Calculated properties

monoclinic B8CoMn (P2/m) by PBE -> lattice constant a 4.612 Å, lattice constant b 2.949 Å, lattice constant c 5.318 Å, density 4.601 g/cm³, mean distance to the nearest neighbour 1.778 Å, β of the conventional cell 90.37 °